We ran optB88-vdW//rev-vdW-DF2 on the reaction WOCl4* + Si* → WOCl3* + SiCl* on Si-terminated tetragonal WSi2(112) precovered with 12.1 O per nm² (lateral cell area: 1.24 nm²) (remark: this method puts whole depositions too far uphill; the surface itself rearranges; it may split as it lands; the layer rearranges into a higher form than its reference, and a lower one may exist; an adsorbed state may be short-lived; may include a further rebuilding of the surface) and found that its reaction energy (each species adsorbed separately) is 1.33 eV.